Compound  Symmetry  System  Functional  Result
Cu₃Ga₅P₂Se₆  I4̄3m, No. 217  light: 638, lifetime: 1, gap: HSE06, bands: semilocal  AMSET (on r2SCAN's bands)  mobility of electrons in the cell 725.1 cm²/(V s); mobility of holes in the cell 83.1 cm²/(V s)
Ti2OsO6  P21/c  -  r2SCAN+U  largest atomic moment 0.75 μB; magnetisation 0.00 T; lead of parallel spins over the best other order -135.2 meV per magnetic atom